When MgO8Sb2Ti [Cmm2, #35] is calculated with DFT-r2SCAN, the density is 5.55 g/cm³, the energy above the convex hull of competing phases is 31 meV atom⁻¹ and the cohesive energy Ec is 5.12 eV per atom.

We ran vdW-DF-cx on S8Ta3Zr [Pmma, #51] and found that its density is 6.37 g/cm³, its energy above the convex hull of competing phases is 68 meV atom⁻¹ and its density of states at the Fermi energy is 0.73 per eV per atom.

In experiments on MoTe2 (P63/mmc), the density is 7.7 g/cm³ (hexagonal, 298 K) and the cohesive energy is 4.05 eV per atom (heats of formation). We ran r²SCAN+rVV10 on 2H-MoTe2 [P63/mmc] and found that its density is 7.57 g/cm³, its energy above the convex hull of competing phases is -79 meV atom⁻¹ and its cohesive energy Ec is 3.98 eV per atom.

We ran r²SCAN+rVV10 on D024 Pt3Zr and found that its density is 17.43 g/cm³, its energy above the convex hull of competing phases is -145 meV atom⁻¹, its cohesive energy Ec is 7.20 eV per atom and its density of states at the Fermi energy is 0.106 per eV per atom.

When Au3Ge5P6 [I-43m, #217] is calculated with r²SCAN+rVV10, the density is 7.01 g/cm³, the energy above the convex hull of competing phases is 58 meV atom⁻¹ and the cohesive energy Ec is 3.84 eV per atom.

We ran r²SCAN+D4 on Hf2O6Te [P2_1/c, #14] and found that its density is 8.64 g/cm³ and its energy above the convex hull of competing phases is 40 meV atom⁻¹.

We ran DFT-r2SCAN on Ga2SSi [I-42d, #122] and found that its density is 3.85 g/cm³, its energy above the convex hull of competing phases is 51 meV atom⁻¹ and its cohesive energy Ec is 3.66 eV per atom.

We ran r²SCAN+rVV10 on AlF6NOZn [C2/m, #12] and found that its density is 3.17 g/cm³, its energy above the convex hull of competing phases is 3 meV atom⁻¹ and its cohesive energy Ec is 4.34 eV per atom.